* ordered BaGaAlSe$_{3.5}$S$_{0.5}$ in Cm: DFT-r2SCAN average volume per atom 28.9 Å3/atom
* Fr$_{4}$AuBr$_{3}$ in Cmmm: DFT-HSE06 calculated minimum direct band gap 3.827 eV
* RhNiAg$_{4}$ in Pmmm: DFT-PBEsol longitudinal acoustic velocity (polycrystalline average) 4.442 km/s, transverse wave speed c$_{T}$ in a polycrystalline solid 2.075 km/s, elastic Debye temperature θ$_{D}$ 281.6 K
* HfZr2GeO8 in Cmm2: DFT-r2SCAN min. optical phonon freq. at Γ (imag. as negative) 77.97 cm^-1, mean electronic dielectric constant ε$_{∞}$ 4.537, orientationally averaged refractive index in the long-wavelength limit 2.130
* SrRuIrSi$_{2}$ in I$\bar{4}$m2: MS2 near-Fermi-level density of states (DOS, window half-width ≈ 0.2 eV) 0.459 states/eV per atom
* Ge$_{2}$Si$_{3}$C$_{3}$ in P3m1, +3% shear strain between [11-20] and [1-100]: DFT-r2SCAN min. optical phonon freq. at Γ (imag. as negative) 71.82 cm^-1
* ScCo$_{2}$Pb in Fm$\bar{3}$m: PET-OMat-S (machine-learned potential) longitudinal acoustic velocity (polycrystalline average) 4.779 km/s, transverse wave speed c$_{T}$ in a polycrystalline solid 2.651 km/s, elastic Debye temperature θ$_{D}$ 350.9 K
* Ca$_{3}$Ag in Pm$\bar{3}$m: DFT-PBEsol average volume per atom 30.6 Å3/atom
* Ba$_{3}$Mg$_{2}$As$_{4}$ in C2/m, at 4.5 GPa: DFT-PBEsol calculated band gap 0.00 eV
* ordered AgInZrTe$_{2.5}$Se$_{0.5}$ in Pm: PET-MAD-S 1.6 (machine-learned potential) ΔE$_{f}$ -0.68 eV atom⁻¹
* ordered Ga$_{0.25}$In$_{0.5}$Al$_{0.25}$N in I$\bar{4}$: DFT-PBEsol average volume per atom 13.0 Å3/atom
* K$_{4}$H$_{2}$ClBr in P2/m: PBEsol+D3 (remark: without LO-TO splitting) highest Γ-point phonon frequency 617 cm^-1
* B2PAs in I-42d: PBEsol on HSE06 bands+SOC basal-plane μ$_{p}$ at 300 K 1315 cm2/V·s, μ$_{h}$ (∥ c, 300 K) 1300 cm2/V·s, 300 K average hole mobility in the plane of the applied strain 1308 cm2/V·s, component of the hole mobility tensor normal to the strained plane at 300 K 1315 cm2/V·s
* MgNi2Al in P63/mmc: DFT-r2SCAN intrinsic resistivity at 300 K 10.5 micro-ohm cm
* BaMg$_{2}$SeS$_{2}$ in Immm, +3% uniaxial strain along [001], other dimensions held: DFT-r2SCAN static relative permittivity 15.4
* CaAu$_{2}$Si in R$\bar{3}$m, on the lattice of CaCu2Si: BEEF-vdW near-Fermi-level density of states (DOS, window half-width ≈ 0.2 eV) 0.387 states/eV per atom, mean magnitude of the group velocity on the Fermi surface 8.215 10⁵ m/s
* BaGaAlTe4 in P4/nbm: DFT-r2SCAN static relative permittivity 10.2
* ordered Ga$_{0.8}$Al$_{0.2}$P$_{0.4}$Sb$_{0.6}$ in Cm: DFT-PBEsol ΔE$_{f}$ -0.22 eV atom⁻¹
* CSi$_{3}$ in Cm: DFT-HSE06 near-Fermi-level density of states (DOS, window half-width ≈ 0.4 eV) 0.049 states/eV per atom
* Zr$_{2}$TiCu in P4/mmm, +3% biaxial strain in the (100) plane, other dimensions held: SevenNet-0 (machine-learned potential) E(ε) − E(0) 23.67 meV atom⁻¹, avg. in-plane stress (+ = tension) 6.212 GPa
* SrCaSn2N4 in P4mm: r2SCAN+D3(BJ)-ATM ΔE$_{f}$ -0.45 eV atom⁻¹
* Ag$_{2}$AsGaO$_{4}$ in P$\bar{3}$m1: DFT-HSE06 stiffness matrix element C13 89.61 GPa, stiffness matrix element C33 370.8 GPa, stiffness matrix element C44 12.75 GPa, Hill-averaged Poisson ratio 0.376
* gold(I) iodide (AuI) in C2/m: DD-RSH-CAM calculated band gap 2.65 eV
* TiVW$_{2}$N$_{4}$ in Pmm2: MACE-MPA-0 (machine-learned potential) G$_{VRH}$ 175.0 GPa, Young's modulus E in the Hill approximation 458.4 GPa, Hill-averaged Poisson ratio 0.309, longitudinal acoustic velocity (polycrystalline average) 7.475 km/s, transverse wave speed c$_{T}$ in a polycrystalline solid 3.927 km/s, elastic Debye temperature θ$_{D}$ 616.1 K
* LaAuCuGa in R3m: DFT-r2SCAN ΔE$_{f}$ -0.53 eV atom⁻¹
* PdGa$_{2}$ in Fm$\bar{3}$m: DFT-PBEsol stiffness matrix element C44 24.18 GPa, Hill-averaged Poisson ratio 0.419, longitudinal acoustic velocity (polycrystalline average) 4.098 km/s, transverse wave speed c$_{T}$ in a polycrystalline solid 1.533 km/s, elastic Debye temperature θ$_{D}$ 201.0 K
* Sn$_{13}$C in I$\bar{4}$m2: vdW-DF2 average volume per atom 36.9 Å3/atom
* CaLaIr2 in Fm-3m: WC near-Fermi-level density of states (DOS, window half-width ≈ 0.2 eV) 0.544 states/eV per atom, mean magnitude of the group velocity on the Fermi surface 6.308 10⁵ m/s
* Ti$_{3}$Rh$_{2}$Pt in P4/mmm, on the lattice of Sc3Rh2Pt: rev-vdW-DF2 near-Fermi-level density of states (DOS, window half-width ≈ 0.2 eV) 1.660 states/eV per atom
* W3MoGeSi7 in P4mm: rVV10 ΔE$_{f}$ -0.18 eV atom⁻¹
* ordered GeS$_{0.5}$Te$_{0.5}$ in Pmn2$_{1}$: TASK calculated band gap 0.90 eV
* BaGeO3 in R-3, +1% biaxial strain in the (11-20) plane, other dimensions held: DFT-PBEsol static relative permittivity 16.3